Computed values

| compound | space group | system | functional | remark | result |
|---|---|---|---|---|---|
| 3C-SiC | - | Mg_Si, μ_tot(q = +1) = 3 μB, μ_tot(q = 0) = 2 μB | HISS | - | configuration-coordinate difference ΔQ between the q = +1 and q = 0 equilibrium geometries 0.90 amu^½ Å; largest atomic displacement between the +1 and 0 charge states 0.07 angstrom |
| Si-I | - | Au_Si–S_Si pair, μ_tot(q = +1) = 2 μB, μ_tot(q = 0) = 1 μB | HSE06 | the spin is unsure | configuration-coordinate difference ΔQ between the q = +1 and q = 0 equilibrium geometries 2.45 amu^½ Å; largest atomic displacement between the +1 and 0 charge states 0.13 angstrom |
| monoclinic HfO2 | P21/c | vacancy of O next to interstitial H, on the O site with 4 Hf neighbours at a mean 2.20 Å, net spin 0 μB at charge -1 and 1 μB at charge -2 | r2SCAN | - | configuration-coordinate difference ΔQ between the q = -1 and q = -2 equilibrium geometries 2.09 amu^½ Å; largest atomic displacement between the -1 and -2 charge states 0.10 angstrom |
| N_O near the a-Al2O3/a-InGaZn4O7 interface | - | a-Al2O3 side, 0.3 Å from interface 1, local coordination 1 Al + 1 Ga + 2 Zn | HSE06 | one site in one model; a metastable level; includes a wider rearrangement of the stack; not converged with the cell's size; this method missed its lab check; includes rebonding | configuration-coordinate difference ΔQ between the +4 and +3 charge states 22.4 amu^½ Å |